- Ca3Mg2Ga4 (C2/m): r²SCAN reflectance (450 nm) 56 %, reflectance (550 nm) 58 %, reflectance (633 nm) 57 %, reflectance (650 nm) 56 %
- SrPt2GaSi (P4/nmm): r²SCAN interband ε2 (3 eV) 6.6, interband ε2 (5 eV) 4.8
- Hf4Co2In5 (P2/m): r²SCAN formation energy -0.34 eV/atom
- B2 MgTl: r²SCAN mean interband ε2 from 800 to 2500 nm 24